reaction of Al(CH3)(OH)Cl with H2O to form Al(OH)2Cl and CH4 in the gas phase by transition-state theory with Eckart tunneling on r2SCAN-D4//ωB97X-D3(BJ) (remark: the same calculation in ωB97M-V missed its lab check on rates) → log₁₀[k_∞(100 °C)/(cm³ molec⁻¹ s⁻¹)] -10.7, log₁₀[k_∞(200 °C)/(cm³ molec⁻¹ s⁻¹)] -11.3, log₁₀[k_∞(300 °C)/(cm³ molec⁻¹ s⁻¹)] -11.6, log₁₀[k_∞(400 °C)/(cm³ molec⁻¹ s⁻¹)] -11.8
gas-phase insertion TaH3Cp2 + SiHCl → TaH2(SiH2Cl)Cp2 by transition-state theory with Eckart tunneling on PW6B95-D3(BJ)//ωB97X-D3(BJ) (remark: the same calculation in ωB97M-V missed its lab check on rates; in ωB97M-V at 300 °C it's limited by collisions, so only an upper bound; overstated, as the saddle lies below the reactants; may be far slower at low pressure) → log₁₀[k_∞(100 °C)/(cm³ molec⁻¹ s⁻¹)] -9.5, log₁₀[k_∞(200 °C)/(cm³ molec⁻¹ s⁻¹)] -9.5, log₁₀[k_∞(300 °C)/(cm³ molec⁻¹ s⁻¹)] -9.4, log₁₀[k_∞(400 °C)/(cm³ molec⁻¹ s⁻¹)] -9.4
the gas-phase protolysis TiCpCl2F + HF → TiCpClF2 + HCl by transition-state theory with Eckart tunneling on ωB97M-V//ωB97X-D3(BJ) (remark: this method missed its lab check on rates) → log₁₀[k_∞(100 °C)/(cm³ molec⁻¹ s⁻¹)] -17.6, log₁₀[k_∞(200 °C)/(cm³ molec⁻¹ s⁻¹)] -16.7, log₁₀[k_∞(300 °C)/(cm³ molec⁻¹ s⁻¹)] -16.1, log₁₀[k_∞(400 °C)/(cm³ molec⁻¹ s⁻¹)] -15.7
reaction of SnH2(CH3)2 with H2 to form SnH3(CH3) and CH4 in the gas phase by transition-state theory with Eckart tunneling on ωB97M-V//ωB97X-D3(BJ) (remark: this method missed its lab check on rates) → log₁₀[k_∞(100 °C)/(cm³ molec⁻¹ s⁻¹)] -48.9, log₁₀[k_∞(200 °C)/(cm³ molec⁻¹ s⁻¹)] -42.1, log₁₀[k_∞(300 °C)/(cm³ molec⁻¹ s⁻¹)] -37.0, log₁₀[k_∞(400 °C)/(cm³ molec⁻¹ s⁻¹)] -33.3
gas-phase protolysis RuCp2 + CH3C(O)OH → Ru(CH3C(O)O)Cp + CpH by transition-state theory with Eckart tunneling on ωB97M-V//ωB97X-D3(BJ) (remark: this method missed its lab check on rates) → log₁₀[k_∞(100 °C)/(cm³ molec⁻¹ s⁻¹)] -42.4, log₁₀[k_∞(200 °C)/(cm³ molec⁻¹ s⁻¹)] -36.4, log₁₀[k_∞(300 °C)/(cm³ molec⁻¹ s⁻¹)] -32.4, log₁₀[k_∞(400 °C)/(cm³ molec⁻¹ s⁻¹)] -29.6
reaction of BCl3 with CH3C(O)OH to form BCl2OC(CH3)(O) and HCl in the gas phase by transition-state theory with Eckart tunneling on ωB97M-V//ωB97X-D3(BJ) (remark: this method missed its lab check on rates; overstated, as the saddle lies below the reactants) → log₁₀[k_∞(100 °C)/(cm³ molec⁻¹ s⁻¹)] -12.5, log₁₀[k_∞(200 °C)/(cm³ molec⁻¹ s⁻¹)] -12.9, log₁₀[k_∞(300 °C)/(cm³ molec⁻¹ s⁻¹)] -13.2, log₁₀[k_∞(400 °C)/(cm³ molec⁻¹ s⁻¹)] -13.3
the gas-phase abstraction Rh(EtCp)(chd) + F → Rh(cyclo[C(CHCH3)CHCHCHCH])(chd) + HF, chd: 1,3-cyclohexadiene by transition-state theory with Eckart tunneling on r2SCAN-D4//ωB97X-D3(BJ) (remark: not checked against measurements; in ωB97M-V at 300 °C it's limited by collisions, so only an upper bound; overstated, as the saddle lies below the reactants) → log₁₀[k_∞(100 °C)/(cm³ molec⁻¹ s⁻¹)] -9.3, log₁₀[k_∞(200 °C)/(cm³ molec⁻¹ s⁻¹)] -9.2, log₁₀[k_∞(300 °C)/(cm³ molec⁻¹ s⁻¹)] -9.2, log₁₀[k_∞(400 °C)/(cm³ molec⁻¹ s⁻¹)] -9.2
protolytic cleavage of a ligand from In(CH3)3 by CH3CH(CH3)OH yielding In(CH3CH(CH3)O)(CH3)2 and CH4 in the gas phase by transition-state theory with Eckart tunneling on PBE0-D3(BJ)//ωB97X-D3(BJ) (remark: the same calculation in ωB97M-V missed its lab check on rates) → log₁₀[k_∞(100 °C)/(cm³ molec⁻¹ s⁻¹)] -18.8, log₁₀[k_∞(200 °C)/(cm³ molec⁻¹ s⁻¹)] -18.2, log₁₀[k_∞(300 °C)/(cm³ molec⁻¹ s⁻¹)] -17.8, log₁₀[k_∞(400 °C)/(cm³ molec⁻¹ s⁻¹)] -17.4
gas-phase reaction of Zr(N(CH3)2)4 with atomic hydrogen to form Zr(CH3NCH2)(N(CH3)2)3 and H2 by transition-state theory with Eckart tunneling on r2SCAN-D4//ωB97X-D3(BJ) (remark: not checked against measurements) → log₁₀[k_∞(100 °C)/(cm³ molec⁻¹ s⁻¹)] -8.7, log₁₀[k_∞(200 °C)/(cm³ molec⁻¹ s⁻¹)] -8.8, log₁₀[k_∞(300 °C)/(cm³ molec⁻¹ s⁻¹)] -8.8, log₁₀[k_∞(400 °C)/(cm³ molec⁻¹ s⁻¹)] -8.9
homogeneous gas reaction in which Rh(CH2CHCH2)(CO)2 oxidatively adds N2H4 to afford Rh(CH2CHCH2)(NH2)2(CO)2 by transition-state theory with Eckart tunneling on r2SCAN-D4//ωB97X-D3(BJ) (remark: the same calculation in ωB97M-V missed its lab check on rates; spin-contaminated; may be far slower at low pressure) → log₁₀[k_∞(100 °C)/(cm³ molec⁻¹ s⁻¹)] -35.5, log₁₀[k_∞(200 °C)/(cm³ molec⁻¹ s⁻¹)] -31.0, log₁₀[k_∞(300 °C)/(cm³ molec⁻¹ s⁻¹)] -28.0, log₁₀[k_∞(400 °C)/(cm³ molec⁻¹ s⁻¹)] -25.9
reaction of PtCl2(CO)2 with H2O2 to form Pt(OOH)Cl(CO)2 and HCl in the gas phase by transition-state theory with Eckart tunneling on r2SCAN-D4//ωB97X-D3(BJ) (remark: the same calculation in ωB97M-V missed its lab check on rates) → log₁₀[k_∞(100 °C)/(cm³ molec⁻¹ s⁻¹)] -22.9, log₁₀[k_∞(200 °C)/(cm³ molec⁻¹ s⁻¹)] -21.2, log₁₀[k_∞(300 °C)/(cm³ molec⁻¹ s⁻¹)] -20.0, log₁₀[k_∞(400 °C)/(cm³ molec⁻¹ s⁻¹)] -19.2
gas-phase abstraction Mo((CH3)3CN)2(N(CH3)2)2 + H → Mo((CH3)3CN)2(CH3NCH2)(N(CH3)2) + H2 by transition-state theory with Eckart tunneling on PBE0-D3(BJ)//ωB97X-D3(BJ) (remark: not checked against measurements) → log₁₀[k_∞(100 °C)/(cm³ molec⁻¹ s⁻¹)] -11.1, log₁₀[k_∞(200 °C)/(cm³ molec⁻¹ s⁻¹)] -11.0, log₁₀[k_∞(300 °C)/(cm³ molec⁻¹ s⁻¹)] -10.9, log₁₀[k_∞(400 °C)/(cm³ molec⁻¹ s⁻¹)] -10.9
exchange reaction WH3Cl2(g) + AlH3(g) → WH4Cl(g) + AlH2Cl(g) by transition-state theory with Eckart tunneling on ωB97M-V//ωB97X-D3(BJ) (remark: not checked against measurements; in ωB97M-V at 300 °C it's limited by collisions, so only an upper bound; one step's saddle wasn't found in DFT; part of the path wasn't followed, so the barrier may be higher; overstated, as the saddle lies below the reactants; the pair may be trapped as a complex; strong spin-orbit coupling is left out) → log₁₀[k_∞(100 °C)/(cm³ molec⁻¹ s⁻¹)] -9.4, log₁₀[k_∞(200 °C)/(cm³ molec⁻¹ s⁻¹)] -9.3, log₁₀[k_∞(300 °C)/(cm³ molec⁻¹ s⁻¹)] -9.3, log₁₀[k_∞(400 °C)/(cm³ molec⁻¹ s⁻¹)] -9.2
exchange reaction Nb(C2H5)F4(g) + Zn(C2H5)2(g) → Nb(C2H5)2F3(g) + Zn(C2H5)F(g) by transition-state theory with Eckart tunneling on PW6B95-D3(BJ)//ωB97X-D3(BJ) (remark: not checked against measurements; overstated, as the saddle lies below the reactants) → log₁₀[k_∞(100 °C)/(cm³ molec⁻¹ s⁻¹)] -15.9, log₁₀[k_∞(200 °C)/(cm³ molec⁻¹ s⁻¹)] -15.0, log₁₀[k_∞(300 °C)/(cm³ molec⁻¹ s⁻¹)] -15.0, log₁₀[k_∞(400 °C)/(cm³ molec⁻¹ s⁻¹)] -15.1
gas-phase reaction Si(CH3)3(NHSi(CH3)3) + Si(NH2)(OSiH3)3 → Si(CH3)3(NH2) + Si(CH3)3(NHSi(OSiH3)3), second reactant: a molecular model of an amino group on oxide; surface modeled: silicon oxynitride by transition-state theory with Eckart tunneling on r2SCAN-D4//ωB97X-D3(BJ) (remark: not checked against measurements) → log₁₀[k_∞(100 °C)/(cm³ molec⁻¹ s⁻¹)] -34.8, log₁₀[k_∞(200 °C)/(cm³ molec⁻¹ s⁻¹)] -31.7, log₁₀[k_∞(300 °C)/(cm³ molec⁻¹ s⁻¹)] -29.7, log₁₀[k_∞(400 °C)/(cm³ molec⁻¹ s⁻¹)] -28.2
gas-phase reaction Hf(MeCp)2(CH3)2 + HOSiH2OSiH2OH → Hf(OSiH2OSiH2OH)(MeCp)2(CH3) + CH4, path: direct proton transfer from the second OH; second reactant: a molecular model of a pair of neighbouring silanols; surface modeled: silica by transition-state theory with Eckart tunneling on r2SCAN-D4//ωB97X-D3(BJ) (remark: not checked against measurements) → log₁₀[k_∞(100 °C)/(cm³ molec⁻¹ s⁻¹)] -19.1, log₁₀[k_∞(200 °C)/(cm³ molec⁻¹ s⁻¹)] -18.9, log₁₀[k_∞(300 °C)/(cm³ molec⁻¹ s⁻¹)] -18.7, log₁₀[k_∞(400 °C)/(cm³ molec⁻¹ s⁻¹)] -18.6
the gas-phase protolysis MoCp2Cl2 + HCl → MoCpCl3 + CpH by transition-state theory with Eckart tunneling on PW6B95-D3(BJ)//ωB97X-D3(BJ) (remark: the same calculation in ωB97M-V missed its lab check on rates; part of the path wasn't followed, so the barrier may be higher; needs a change of spin, so may be far slower; another path, which needs no crossing of spins, may set the rate) → base-10 logarithm of the bimolecular rate constant in cm³ molecule⁻¹ s⁻¹ for the triplet path at 100 °C in the high-pressure limit -31.7, base-10 logarithm of the bimolecular rate constant in cm³ molecule⁻¹ s⁻¹ for the triplet path at 200 °C in the high-pressure limit -27.7, base-10 logarithm of the bimolecular rate constant in cm³ molecule⁻¹ s⁻¹ for the triplet path at 300 °C in the high-pressure limit -25.1, base-10 logarithm of the bimolecular rate constant in cm³ molecule⁻¹ s⁻¹ for the triplet path at 400 °C in the high-pressure limit -23.2
the gas-phase protolysis MnCp2 + CH3CH2OH → Mn(CH3CH2O)Cp + CpH by transition-state theory with Eckart tunneling on ωB97M-V//ωB97X-D3(BJ) (remark: this method missed its lab check on rates; a ground state's spin is unsure) → log₁₀[k_∞(100 °C)/(cm³ molec⁻¹ s⁻¹)] -19.1, log₁₀[k_∞(200 °C)/(cm³ molec⁻¹ s⁻¹)] -18.2, log₁₀[k_∞(300 °C)/(cm³ molec⁻¹ s⁻¹)] -17.6, log₁₀[k_∞(400 °C)/(cm³ molec⁻¹ s⁻¹)] -17.1
abstraction reaction CH3 + Ta(N(CH3)2)5 → Ta(CH3NCH2)(N(CH3)2)4 + CH4 (gas phase) by transition-state theory with Eckart tunneling on PBE0-D3(BJ)//ωB97X-D3(BJ) (remark: not checked against measurements) → log₁₀[k_∞(100 °C)/(cm³ molec⁻¹ s⁻¹)] -15.0, log₁₀[k_∞(200 °C)/(cm³ molec⁻¹ s⁻¹)] -14.6, log₁₀[k_∞(300 °C)/(cm³ molec⁻¹ s⁻¹)] -14.3, log₁₀[k_∞(400 °C)/(cm³ molec⁻¹ s⁻¹)] -14.1
the gas-phase ligand exchange TaH2Cl3 + SiH4 → TaH3Cl2 + SiH3Cl by transition-state theory with Eckart tunneling on PW6B95-D3(BJ)//ωB97X-D3(BJ) (remark: not checked against measurements) → log₁₀[k_∞(100 °C)/(cm³ molec⁻¹ s⁻¹)] -24.2, log₁₀[k_∞(200 °C)/(cm³ molec⁻¹ s⁻¹)] -21.9, log₁₀[k_∞(300 °C)/(cm³ molec⁻¹ s⁻¹)] -20.4, log₁₀[k_∞(400 °C)/(cm³ molec⁻¹ s⁻¹)] -19.3
reaction of TiCl3F with HCl to form TiCl4 and HF in the gas phase by transition-state theory with Eckart tunneling on ωB97M-V//ωB97X-D3(BJ) (remark: this method missed its lab check on rates) → log₁₀[k_∞(100 °C)/(cm³ molec⁻¹ s⁻¹)] -22.2, log₁₀[k_∞(200 °C)/(cm³ molec⁻¹ s⁻¹)] -20.3, log₁₀[k_∞(300 °C)/(cm³ molec⁻¹ s⁻¹)] -19.1, log₁₀[k_∞(400 °C)/(cm³ molec⁻¹ s⁻¹)] -18.1
homogeneous gas reaction in which Co(CO)3 oxidatively adds CH4 to afford CoH(CH3)(CO)3 by transition-state theory with Eckart tunneling on PW6B95-D3(BJ)//ωB97X-D3(BJ) (remark: the same calculation in ωB97M-V missed its lab check on rates; may be far slower at low pressure) → log₁₀[k_∞(100 °C)/(cm³ molec⁻¹ s⁻¹)] -26.4, log₁₀[k_∞(200 °C)/(cm³ molec⁻¹ s⁻¹)] -23.4, log₁₀[k_∞(300 °C)/(cm³ molec⁻¹ s⁻¹)] -21.4, log₁₀[k_∞(400 °C)/(cm³ molec⁻¹ s⁻¹)] -19.9
reaction of BF(CH3)2 with HF to form BF2CH3 and CH4 in the gas phase by transition-state theory with Eckart tunneling on PW6B95-D3(BJ)//ωB97X-D3(BJ) (remark: the same calculation in ωB97M-V missed its lab check on rates) → log₁₀[k_∞(100 °C)/(cm³ molec⁻¹ s⁻¹)] -25.6, log₁₀[k_∞(200 °C)/(cm³ molec⁻¹ s⁻¹)] -22.9, log₁₀[k_∞(300 °C)/(cm³ molec⁻¹ s⁻¹)] -21.2, log₁₀[k_∞(400 °C)/(cm³ molec⁻¹ s⁻¹)] -19.9
gas-phase ligand exchange Ti(N(CH3)2)3Cp + AlCl3 → Ti(N(CH3)2)2CpCl + Al(N(CH3)2)Cl2 by transition-state theory with Eckart tunneling on ωB97M-V//ωB97X-D3(BJ) (remark: not checked against measurements; in ωB97M-V at 300 °C it's limited by collisions, so only an upper bound; overstated, as the saddle lies below the reactants) → log₁₀[k_∞(100 °C)/(cm³ molec⁻¹ s⁻¹)] -9.6, log₁₀[k_∞(200 °C)/(cm³ molec⁻¹ s⁻¹)] -9.6, log₁₀[k_∞(300 °C)/(cm³ molec⁻¹ s⁻¹)] -9.5, log₁₀[k_∞(400 °C)/(cm³ molec⁻¹ s⁻¹)] -9.5